Computed values

crystal; symmetry; case; experiment; method; remark; result
In5Co2Zr2Hf2; No. 10; -; -; r2SCAN; -; formation enthalpy -0.36 eV atom⁻¹
Sn2Rh2Sc; No. 59; -; -; r2SCAN; -; "modulus of rigidity (G) 57 GPa; E-modulus 150 GPa"
SnLiN; No. 186; -; -; HSE06+D3; -; net magnetization 0.00 μ_B/atom
o-Zr3N4; -; non-spin-polarized; Zr3N4 (phase not stated): density = 5.9 g/cm³; r2SCAN; -; "density ρ 6.62 g/cm³; cohesion energy 6.91 eV atom⁻¹"
(20-1) HgAg2GeTe3S surface; No. 8; -; -; r2SCAN; -; γ_surf 0.28 J m-2
SnIn2CdAs4; No. 121; Sn_Cd; -; a hydrogen-like model (on r2SCAN's band mass); a hydrogen-like estimate; "donor level below the CBM (HSE06) 0.00 eV; deepest defect level from the nearest band edge (HSE06) 0.01 eV"
(100) CrBiCa2O6 surface; No. 14; -; -; HSE06, as a correction to r2SCAN+rVV10; about 1.2 eV less on a face of like energy; "ionisation potential at the HSE06 level 5.95 eV; HSE06 electron affinity of the most stable surface 3.63 eV"
PtZn15Sn16Sb16P16; P1; -; -; r2SCAN+rVV10; -; "density ρ 5.45 g/cm³; energy above the convex hull of competing phases 55 meV atom⁻¹; cohesion energy 3.08 eV atom⁻¹; Fermi-level density of states 0.00 per eV per atom"
(001) Pb3P2O8 surface; No. 15; -; -; r2SCAN; a learned potential puts a cut that couldn't be used 0.11 J/m² lower; "ionization potential (semilocal DFT) 8.45 eV; semilocal electron affinity χ = E_vac − EC 4.27 eV"
Co4Mn3Si; No. 229; -; -; r2SCAN; -; V/N 11.2 A^3/atom
Rh3SbTe; Pmc21; -; -; r2SCAN+rVV10; -; net magnetization 0.00 μ_B/atom
MgScGaO4; R3m; (11-20) surface; -; r2SCAN; -; γ_surf 1.38 J m-2